Simulation summary

HSE06//r2SCAN+rVV10 predicts that α-quartz SiO2(0001) with 9.7 nm⁻² geminal silanols, after F substitution of 9.7 nm⁻² OH (1.44 nm² cell) has a surface-modification-induced change in vacuum level relative to the electrostatic potential at the slab center of 0.98 eV. rev-vdW-DF2//r2SCAN+rVV10 gives F-substituted bixbyite In2O3(111) (initially bare, 0.6 O nm⁻² replaced, 2 F for each) (1.78 nm² cell) a surface-modification-induced change in vacuum level relative to the electrostatic potential at the slab center of 0.13 eV. rev-vdW-DF2//r2SCAN+rVV10 gives a rearranged form of bare monoclinic HfO2(001), after adsorbing 8.5 HF per nm² (1.05 nm² cell) (remark: a rebuilt layer, which a real surface needn't reach) a surface-modification-induced change in vacuum level relative to the electrostatic potential at the slab center of -0.50 eV. HSE06//r2SCAN+rVV10 predicts that restructured a-Si3N4 with NH2 and NH groups after substituting Cl for 3.4 NH2 groups per nm² (1.16 nm² cell) (remark: a rebuilt layer, which a real surface needn't reach; one patch of a glass that a learned potential made) has a surface-modification-induced change in vacuum level relative to the electrostatic potential at the slab center of 1.26 eV. HSE06//r2SCAN+rVV10 predicts that the clean p(2×2)-reconstructed Si(100) surface with asymmetric (buckled) dimers after uptake of 1.7 H atoms/nm² (1.18 nm² cell) (remark: r2SCAN+rVV10 missed its lab check on level shifts) has a surface-modification-induced change in vacuum level relative to the electrostatic potential at the slab center of -0.10 eV. RPBE//r2SCAN+rVV10 predicts that rearranged F-containing amorphous Al2O3 after replacement of 1.8 O/nm² with 2 F each (1.11 nm² cell) (remark: a rebuilt layer, which a real surface needn't reach; one patch of a glass that a learned potential made) has a surface-modification-induced change in vacuum level relative to the electrostatic potential at the slab center of 0.38 eV. RPBE//r2SCAN+rVV10 predicts that the initially bare AlN(10-10) surface at HF coverage of 2.2 nm⁻² (0.93 nm² cell) has a surface-modification-induced change in vacuum level relative to the electrostatic potential at the slab center of 0.80 eV.